Crystal, Space group, Theory, Result
Ba2AlZrS5, Cmc21, r²SCAN+rVV10, number of electrons in occupied 5p states per Ba atom 6.0; normalized first moment of the occupied Ba 5p projected density of states about EF -14.23 eV; number of electrons in occupied 3p states per Al atom 1.7; number of electrons in occupied 4d states per Zr atom 2.8; number of electrons in occupied 3p states per S atom 5.0; normalized first moment of the occupied S 3p projected density of states about EF -4.49 eV
elpasolite (dipotassium sodium hexafluoroaluminate), -, r2SCAN meta-GGA, number of electrons in occupied 3p states per K atom 6.0; normalized first moment of the occupied K 3p projected density of states about the VBM -9.42 eV; number of electrons in occupied 3p states per Al atom 0.5; normalized first moment of the occupied Al 3p projected density of states about the VBM -2.68 eV; number of electrons in occupied 2p states per F atom 5.8; normalized first moment of the occupied F 2p projected density of states about the VBM -1.32 eV
Ca2Sc3S6, No. 12, r2SCAN meta-GGA, number of electrons in occupied 3d states per Sc atom 1.7; number of electrons in occupied 3p states per S atom 5.0; normalized first moment of the occupied S 3p projected density of states about EF -4.44 eV
Zr2Rh5Ir, No. 55, r2SCAN meta-GGA, number of electrons in occupied 4d states per Zr atom 2.9; normalized first moment of the occupied Zr 4d projected density of states about EF -2.94 eV; number of electrons in occupied 4d states per Rh atom 8.2; normalized first moment of the occupied Rh 4d projected density of states about EF -2.62 eV; number of electrons in occupied 5d states per Ir atom 7.9; normalized first moment of the occupied Ir 5d projected density of states about EF -2.92 eV
In3Ga2, No. 15, r2SCAN meta-GGA, number of electrons in occupied 5s states per In atom 1.2; normalized first moment of the occupied In 5s projected density of states about EF -4.70 eV; number of electrons in occupied 5p states per In atom 1.6; normalized first moment of the occupied In 5p projected density of states about EF -3.58 eV; number of electrons in occupied 4s states per Ga atom 1.2; normalized first moment of the occupied Ga 4s projected density of states about EF -5.92 eV
TiTa2Nb, No. 123, r2SCAN meta-GGA, number of electrons in occupied 3d states per Ti atom 2.8; normalized first moment of the occupied Ti 3d projected density of states about EF -1.27 eV; number of electrons in occupied 5d states per Ta atom 4.0; normalized first moment of the occupied Ta 5d projected density of states about EF -1.61 eV; number of electrons in occupied 4d states per Nb atom 4.4; normalized first moment of the occupied Nb 4d projected density of states about EF -1.69 eV
C24H24N2O12, P-1, r²SCAN+rVV10, number of electrons in occupied 2p states per N atom 3.0; normalized first moment of the occupied N 2p projected density of states about the VBM -6.85 eV
MnNi6Zn3, P21/m, r2SCAN meta-GGA, number of electrons in occupied 3d states per Mn atom 5.7; normalized first moment of the occupied Mn 3d projected density of states about EF -2.71 eV; number of electrons in occupied 3d states per Ni atom 9.0; normalized first moment of the occupied Ni 3d projected density of states about EF -1.88 eV; number of electrons in occupied 3d states per Zn atom 10; normalized first moment of the occupied Zn 3d projected density of states about EF -7.43 eV